Calculated properties

r2SCAN+rVV10 run on bilayer of GaSe-type Ga2SSe (S-Ga-Ga-Se from the bottom) on H-MoTe2 midway between AbA BaaB and AbA CbbC stacking, sites lettered from the bottom, anions in capitals, strained to a common lattice (remark: not checked against measurements) finished: energy relative to AbA BaaB stacking = 19.05 meV per unit cell, interlayer separation measured between the facing planes of atoms = 3.521 Å, electrostatic potential of the top vacuum region relative to the bottom one = 248.0 mV